With DFT (PBEsol), we obtain for InGa2AlO6 [Cm] (+1.5% biaxial strain in the (010) plane, other dimensions held) an E(ε) − E(0) of 5.130 meV/atom and a mean in-plane normal stress in the tension-positive convention of 5.276 GPa.
With DFT (PBEsol), we obtain for MgCd2ZnO4 [P3m1] (-3% biaxial strain in the (0001) plane) an E(ε) − E(0) of 11.54 meV/atom and a mean in-plane normal stress in the tension-positive convention of -4.440 GPa.
Calculations on ordered PtGe0.5Si0.5 [Pmma] (+2% biaxial strain in the (001) plane, other dimensions held) with DFT (PBEsol) (remark: doubtful) yield an E(ε) − E(0) of 12.45 meV/atom.
Calculations on Sn4Ge7Si [P3m1] (+0.75% shear strain between [0001] and [11-20]) with r2SCAN meta-GGA yield an E(ε) − E(0) of 0.136 meV/atom and a τ_shear of 0.239 GPa.
With DFT (PBEsol), we obtain for Hf5CN4 [R-3m] (+3% biaxial strain in the (0001) plane, other dimensions held) (remark: doubtful) an E(ε) − E(0) of 39.65 meV/atom.
Calculations on TiO2 [P3221] (+1.6% biaxial strain in the (0001) plane) with PET-OMAD-S (machine-learned potential) yield an E(ε) − E(0) of 1.990 meV/atom and a mean in-plane normal stress in the tension-positive convention of 1.067 GPa.
With PET-MAD-S 1.6 (machine-learned potential), we obtain for B2 TiZn [Pm-3m] (-0.8% biaxial strain in the (001) plane) an E(ε) − E(0) of 0.251 meV/atom and a mean in-plane normal stress in the tension-positive convention of -0.271 GPa.
With DFT (PBEsol), we obtain for GaAlO3 [R3c] (+1.5% biaxial strain in the (10-10) plane) an E(ε) − E(0) of 5.068 meV/atom and a mean in-plane normal stress in the tension-positive convention of 6.163 GPa.
With DFT (PBEsol), we obtain for a 2D form of ordered W0.5Mo0.5Se2 (-1.2% biaxial strain in its plane) an E(ε) − E(0) of 4.540 meV/atom and a mean in-plane 2D stress (positive = tensile) of -1.869 N/m.
Calculations on Ge2Si [I-4m2] (+2% biaxial strain in the (110) plane, other dimensions held) with rev-vdW-DF2 yield an E(ε) − E(0) of 8.741 meV/atom and a mean in-plane normal stress in the tension-positive convention of 2.950 GPa.
With PBE+D3(BJ), we obtain for Hf2ZrS5Te [P3m1] (+2.4% biaxial strain in the (0001) plane, other dimensions held) an E(ε) − E(0) of 10.16 meV/atom and a mean in-plane normal stress in the tension-positive convention of 2.997 GPa.
Calculations on InGa2N2As [P3m1] (-1% biaxial strain in the (11-20) plane) with PET-MAD-S 1.6 (machine-learned potential) yield an E(ε) − E(0) of 2.249 meV/atom and a mean in-plane normal stress in the tension-positive convention of -2.249 GPa.
Calculations on WMoIrAg [Pmm2] (-1.6% uniaxial strain along [100]) with PET-OMat-S (machine-learned potential) yield an E(ε) − E(0) of 4.266 meV/atom and a longitudinal stress in uniaxial tension (+) or compression (−) of -5.621 GPa.
With MACE-MPA-0 (machine-learned potential), we obtain for ScSi2NbO8 [I-4m2] (-3.6% biaxial strain in the (110) plane, other dimensions held) an E(ε) − E(0) of 46.27 meV/atom and a mean in-plane normal stress in the tension-positive convention of -20.50 GPa.
With DFT (PBEsol), we obtain for HfZrO4 [P-4m2] (+2% biaxial strain in the (001) plane) an E(ε) − E(0) of 15.06 meV/atom and a mean in-plane normal stress in the tension-positive convention of 11.09 GPa.
With DFT (PBE), we obtain for Sr2BiAsO6 [I4/m] (-3% biaxial strain in the (001) plane) an E(ε) − E(0) of 19.24 meV/atom and a mean in-plane normal stress in the tension-positive convention of -7.332 GPa.
With DFT (PBEsol), we obtain for a 2D form of GeTe (germanium telluride) (-0.5% biaxial strain in its plane) an E(ε) − E(0) of 0.624 meV/atom and a mean in-plane 2D stress (positive = tensile) of -0.350 N/m.
With DFT (PBEsol), we obtain for a 2D form of GeSb2Te4 (GST124) (+0.75% biaxial strain in its plane) an E(ε) − E(0) of 0.798 meV/atom and a mean in-plane 2D stress (positive = tensile) of 0.820 N/m.
With DFT (PBEsol), we obtain for In5GaP6 [P-4m2] (-1% uniaxial strain along [001]) an E(ε) − E(0) of 0.554 meV/atom and a longitudinal stress in uniaxial tension (+) or compression (−) of -0.629 GPa.
Calculations on ordered Mg2Si0.5Ge0.5 [R-3m] (-0.8% biaxial strain in the (0001) plane) with DFT (PBE) yield an E(ε) − E(0) of 1.143 meV/atom and a mean in-plane normal stress in the tension-positive convention of -1.036 GPa.
Calculations on InGa2P3 [P3m1] (-2.4% biaxial strain in the (11-20) plane) with GFN1-xTB (tight binding) yield an E(ε) − E(0) of 12.03 meV/atom and a mean in-plane normal stress in the tension-positive convention of -3.471 GPa.
With LAK, we obtain for a 2D form of GeSe (germanium selenide) (-1.6% uniaxial strain in its plane, at right angles to a shortest lattice vector) an E(ε) − E(0) of 1.775 meV/atom and a uniaxial stress (tension positive) of -0.595 N/m.
Calculations on ordered Ge0.2Si0.8 [Cm] (+1% biaxial strain in the (100) plane, other dimensions held) with GFN1-xTB (tight binding) yield an E(ε) − E(0) of 2.622 meV/atom and a mean in-plane normal stress in the tension-positive convention of 1.827 GPa.
Calculations on AlN (aluminum nitride) (+1% uniaxial strain along [0001], other dimensions held) with MEAM (force field) yield an E(ε) − E(0) of 1.156 meV/atom and a longitudinal stress in uniaxial tension (+) or compression (−) of 3.538 GPa.